DFT results

Formula & Symmetry & Case & Functional & Remark & Result & experimental value \\
\hline
AgCuSn2 & Pnnm & - & MACE-MPA-0 (machine-learned potential) & - & volume 22 Å³/atom & - \\
Hf$_{2}$ZrS$_{6}$ & #164 & -0.75% biaxial strain in the (0001) plane & PET-OMAD-S+D3(BJ) (machine-learned potential) & - & volume 20 Å³/atom & - \\
Si$_{3}$CGe$_{2}$ & #44 & -2% uniaxial strain along [010] & GFN1-xTB (tight binding) & - & volume 18 Å³/atom & - \\
BiAsO4 & I41/a & +2% biaxial strain in the (001) plane, other dimensions held & PET-MAD-S 1.6+D3(BJ) (machine-learned potential) & - & energy relative to the unstrained cell 10.63 meV/atom; mean in-plane stress, positive in tension 6.527 GPa & - \\
B2 TiNi & Pm-3m & at 9 GPa & PBEsol & - & lattice constant a 2.922 Å; density 7.092 g/cm³; mean distance to the nearest neighbour 2.531 Å; mean distance from the Ni site to its 8 nearest neighbours 2.531 Å & TiNi (B2, Pm-3m) at ambient pressure: a = 3.015 Å (298 K); TiNi (austenite, Pm-3m) at ambient pressure: density = 6.45 g/cm³ \\
R8 Sn & R-3 & - & LDA (VWN) & doubtful: it includes the strain energy of another functional's geometry & energy relative to the diamond structure 45.07 meV/atom & - \\
ordered Ga$_{0.5}$Al$_{0.5}$N & #156 & +0.8% biaxial strain in the (0001) plane & PBEsol & - & mean electron effective mass 0.25 m_e & - \\
MgCuO2 & R-3m & - & TPSS & - & density of states within about 0.2 eV of the Fermi level 0.804 states/eV per atom; mean Fermi velocity 1.309 10⁵ m/s; spin polarisation near the Fermi level -100 %; largest spin moment on one atom 0.613 μB & - \\